| crystal | system | theory | remark | formation energy relative to 0.5 perovskite BaZrO3 + 0.5 perovskite CaZrO3 [meV per formula unit] |
|---|---|---|---|---|
| Ca-doped BaZrO3 perovskite (4 Ca replacing Ba per 8 f.u.) | one quasi-random cell, stress-free | r2SCAN+rVV10 | not checked against measurements; the perovskite cell's tilts and polarity may come from its cation order | 202.4 |